Computed values

Within r2SCAN+U, TaMo2O6 in No. 102 is found to have a max. atomic moment of 1.69 μ_B, a magnetisation μ_0M of 0.00 T and an energy by which FM order is favored over the best competing order of -7 meV per magnetic atom.
Within r2SCAN meta-GGA, TiIrO4 in No. 7 is found to have a max. atomic moment of 0.26 μ_B, a magnetisation μ_0M of 0.00 T and an energy by which FM order is favored over the best competing order of -18 meV per magnetic atom.
Within r2SCAN+U, Ba2MnO3 in No. 15 is found to have a max. atomic moment of 3.85 μ_B, a magnetisation μ_0M of 0.00 T and an energy by which FM order is favored over the best competing order of -91 meV per magnetic atom.
Within r2SCAN meta-GGA, PtO(OH)2 in No. 19 (remark: the magnetic order is undecided) is found to have a max. atomic moment of 0.16 μ_B and a magnetisation μ_0M of 0.09 T.
NH4CuF3 in Pna21 was studied in r2SCAN meta-GGA, where its max. atomic moment equals 0.73 μ_B, its magnetisation μ_0M equals 0.00 T and its energy by which FM order is favored over the best competing order equals -46 meV per magnetic atom.
Within r2SCAN meta-GGA, Ca2Cu5N3 in No. 38 (remark: the magnetic order is undecided) is found to have a max. atomic moment of 0.06 μ_B, a magnetisation μ_0M of 0.01 T and an absolute DOS spin polarization at E_F of 45 %.
NbWO5 in No. 10 was studied in r2SCAN+U, where its max. atomic moment equals 0.55 μ_B, its magnetisation μ_0M equals 0.00 T, its absolute DOS spin polarization at E_F equals 0.00 % and its energy by which FM order is favored over the best competing order equals -6.5 meV per magnetic atom.
CaRuO5 in No. 1 was studied in r2SCAN meta-GGA (remark: the magnetic order is undecided), where its max. atomic moment equals 0.79 μ_B, its magnetisation μ_0M equals 0.04 T and its energy by which FM order is favored over the best competing order equals -13 meV per magnetic atom.
Within r2SCAN meta-GGA, Ba3FeWN5 in Pnma is found to have a max. atomic moment of 3.19 μ_B, a magnetisation μ_0M of 0.00 T and an energy by which FM order is favored over the best competing order of -222 meV per magnetic atom.
MnRhAl2 in No. 123 was studied in r2SCAN meta-GGA, where its max. atomic moment equals 2.89 μ_B, its magnetisation μ_0M equals 0.56 T, its absolute DOS spin polarization at E_F equals 14 % and its energy by which FM order is favored over the best competing order equals 25 meV per magnetic atom.
BaOsO3 in No. 194 was studied in r2SCAN meta-GGA, where its max. atomic moment equals 0.57 μ_B, its magnetisation μ_0M equals 0.00 T, its absolute DOS spin polarization at E_F equals 0.00 % and its energy by which FM order is favored over the best competing order equals -10 meV per magnetic atom.
Mn2Co4Ga in No. 71 was studied in r2SCAN meta-GGA, where its max. atomic moment equals 3.12 μ_B, its magnetisation μ_0M equals 1.63 T, its absolute DOS spin polarization at E_F equals 18 % and its energy by which FM order is favored over the best competing order equals 12 meV per magnetic atom.